In2GeSiO7 (space group Cm, no. 8), +3.6% equibiaxial strain in (001)
functional: SevenNet-0 (machine-learned potential)
cell volume per atom: 13.3 A^3/atom

TaNbS5 (space group I4mm, no. 107)
functional: GGA-PBE
cell volume per atom: 34.5 A^3/atom

WMoO4 (space group Cmmm)
functional: GGA-PBE
cell volume per atom: 11.2 A^3/atom

NaLaZr2O6 (space group Imm2, no. 44)
functional: SevenNet-0 (machine-learned potential)
cell volume per atom: 13.9 A^3/atom